Calculations on the (001) surface of NbPt2Pd6 (C2/m) (11.8 Å film) with HSE06 yield a theoretical band gap of 0.0 eV. With r²SCAN, we obtain for substitutional Co on the Ni site (Co_{Ni}) (next to 1 Pt and 7 Si) in PtNi3Si5 (No. 156) (on 1 of 12 sublattice sites) a density of states within about 0.4 eV of the Fermi energy of 0.280 states/eV per atom. With PBEsol, we obtain for a (010) slab of ordered InP0.5Sb0.5 (No. 11) (11.0 Å thick) a surface energy σ of 0.5 J m-2. With r2SCAN+D3(BJ), we obtain for a sheet of VPt3S4Se4 (Pm) (2 layers) a cleavage energy Ecl of 0.5 J m-2. With PBEsol, we obtain for Tl substituting for In in In2SbBi (P-4m2) (1 in 16) an energy of substitution of 0.4 eV. With r²SCAN, we obtain for a neutral N monovacancy (V_{N}) (next to 2 Hf, 1 Ti and 3 Zr) in HfZr4TiN6 (No. 6) (24-atom simulation cell, with respect to the elemental phases) a defect formation enthalpy ΔHf of 3.5 eV. Calculations on TaNi (P4/nmm) with MACE-MPA-0 (machine-learned potential) yield a stiffness matrix element C44 of 87.08 GPa, a Poisson's ratio νH in the Hill approximation of 0.322, a longitudinal sound velocity vl (polycrystalline) of 4.288 km/s, a shear sound speed (polycrystalline) of 2.198 km/s and an elastic-constant Debye temperature TD of 300.5 K. Calculations on a (100) slab of TaIrO4 (No. 12) (17.8 Å thick) with sX-LDA yield an electron affinity of 5.6 eV.